DFT results

Formula; Case; Theory; Remark; Result
CdTe (space group F-43m) doped with 4.5×10²⁰ cm⁻³ In occupying 3.12% of the Cd sublattice; ordered neutral dopants, lattice constants fixed at pristine r2SCAN+rVV10 values; r²SCAN; not checked against measurements; "mean linear lattice strain if the cell were freed 0.213 %; linear lattice strain per dopant density 4.72 Å³; calculated change in the band gap from the dopants' lattice strain alone -0.021 eV"
Ce-doped ZnO (P63mc, 2.08% of Zn sites substituted, 8.8×10²⁰ cm⁻³); periodic array of neutral dopants, at the undoped r2SCAN lattice, site symmetry m; r²SCAN; "not checked against measurements; another form is close in energy, and other methods may prefer it; the relaxation didn't fully converge"; "mean linear lattice strain if the cell were freed 0.478 %; lattice strain along c if the cell were freed 0.395 %; lattice strain perpendicular to c if the cell were freed 0.519 %; linear lattice strain per dopant density 5.42 Å³; calculated change in the band gap from the dopants' lattice strain alone -0.020 eV"
GaP (space group F-43m) doped with 7.7×10²⁰ cm⁻³ S occupying 3.12% of the P sublattice; periodic dopants in the neutral charge state, lattice vectors of the r2SCAN-relaxed undoped host; r²SCAN; "not checked against measurements; rough, as the carriers share unlike valleys"; "mean linear lattice strain if the cell were freed 0.008 %; linear lattice strain per dopant density 0.10 Å³; calculated change in the band gap from the dopants' lattice strain alone 0.000 eV"
GaP (space group F-43m) doped with 7.7×10²⁰ cm⁻³ In occupying 3.12% of the Ga sublattice; periodic dopants in the neutral charge state, lattice vectors of the r2SCAN-relaxed undoped host; r²SCAN; not checked against measurements; "mean linear lattice strain if the cell were freed 0.263 %; linear lattice strain per dopant density 3.41 Å³; calculated change in the band gap from the dopants' lattice strain alone 0.013 eV"
BAs:Ge (F-43m, [Ge] = 1.1×10²¹ cm⁻³, 3.12% of the B sublattice); periodic dopants in the neutral charge state, lattice vectors of the r2SCAN-relaxed undoped host; r²SCAN; not checked against measurements; "mean linear lattice strain if the cell were freed 0.592 %; linear lattice strain per dopant density 5.18 Å³; calculated change in the band gap from the dopants' lattice strain alone 0.019 eV"
AlP (space group F-43m) doped with 7.6×10²⁰ cm⁻³ S occupying 3.12% of the P sublattice; periodic dopants in the neutral charge state, lattice vectors of the r2SCAN-relaxed undoped host; r²SCAN; not checked against measurements; "mean linear lattice strain if the cell were freed -0.102 %; linear lattice strain per dopant density -1.34 Å³; calculated change in the band gap from the dopants' lattice strain alone -0.005 eV"
SnO2 (P42/mnm) with Mn on 4.17% of the Sn sites (1.1×10²¹ cm⁻³); periodic array of neutral dopants, at the undoped r2SCAN lattice; r²SCAN; not checked against measurements; "mean linear lattice strain if the cell were freed -0.322 %; lattice strain along c if the cell were freed -0.379 %; lattice strain perpendicular to c if the cell were freed -0.294 %; linear lattice strain per dopant density -2.80 Å³; calculated change in the band gap from the dopants' lattice strain alone 0.114 eV"
SiGe (F-43m) with Mn on 1.56% of the Si sites (3.7×10²⁰ cm⁻³); ordered alloy, periodic array of neutral dopants, at the undoped r2SCAN lattice; r²SCAN; not checked against measurements; "mean linear lattice strain if the cell were freed 0.050 %; linear lattice strain per dopant density 1.37 Å³; calculated change in the band gap from the dopants' lattice strain alone 0.002 eV"
Hf_Sn-doped Zn2SnO4 (P4122) at 25% site fraction, 3.1×10²¹ Hf/cm³; periodic dopants in the neutral charge state, lattice vectors of the r2SCAN-relaxed undoped host; r²SCAN; not checked against measurements; "mean linear lattice strain if the cell were freed 0.049 %; lattice strain along c if the cell were freed -0.067 %; lattice strain perpendicular to c if the cell were freed 0.106 %; linear lattice strain per dopant density 0.16 Å³; calculated change in the band gap from the dopants' lattice strain alone -0.002 eV"
C-substituted InAlP2 (P-4m2, 12.5% of the Al sublattice, dopant concentration 1.4×10²¹ cm⁻³); ordered alloy, periodic array of neutral dopants, at the undoped r2SCAN lattice, site symmetry m; r²SCAN; "not checked against measurements; another form is close in energy, and other methods may prefer it"; "mean linear lattice strain if the cell were freed -0.777 %; lattice strain along c if the cell were freed -0.663 %; lattice strain perpendicular to c if the cell were freed -0.834 %; linear lattice strain per dopant density -5.71 Å³; calculated change in the band gap from the dopants' lattice strain alone -0.046 eV"
AlP (space group F-43m) doped with 3.8×10²⁰ cm⁻³ S occupying 1.56% of the P sublattice; periodic dopants in the neutral charge state, lattice vectors of the r2SCAN-relaxed undoped host; r²SCAN; not checked against measurements; "mean linear lattice strain if the cell were freed -0.053 %; linear lattice strain per dopant density -1.38 Å³; calculated change in the band gap from the dopants' lattice strain alone -0.003 eV"
BP:Sn (F-43m, [Sn] = 2.7×10²¹ cm⁻³, 6.25% of the B sublattice); periodic dopants in the neutral charge state, lattice vectors of the r2SCAN-relaxed undoped host; r²SCAN; not checked against measurements; "mean linear lattice strain if the cell were freed 1.960 %; linear lattice strain per dopant density 7.32 Å³; calculated change in the band gap from the dopants' lattice strain alone 0.081 eV"
MgZnO2 (Pmc21) with Ga on 3.12% of the Mg sites (6.6×10²⁰ cm⁻³); ordered alloy, periodic array of neutral dopants, at the undoped r2SCAN lattice; r²SCAN; not checked against measurements; "mean linear lattice strain if the cell were freed 0.086 %; lattice strain along a if the cell were freed 0.038 %; lattice strain along b if the cell were freed 0.046 %; lattice strain along c if the cell were freed 0.176 %; linear lattice strain per dopant density 1.30 Å³; calculated change in the band gap from the dopants' lattice strain alone -0.010 eV"
tetragonal SnO2 (P42/mnm) with 4.17% of the Sn atoms replaced by V (1.1×10²¹ cm⁻³); periodic dopants in the neutral charge state, lattice vectors of the r2SCAN-relaxed undoped host; r²SCAN; not checked against measurements; "mean linear lattice strain if the cell were freed -0.262 %; lattice strain along c if the cell were freed -0.235 %; lattice strain perpendicular to c if the cell were freed -0.275 %; linear lattice strain per dopant density -2.28 Å³; calculated change in the band gap from the dopants' lattice strain alone 0.090 eV"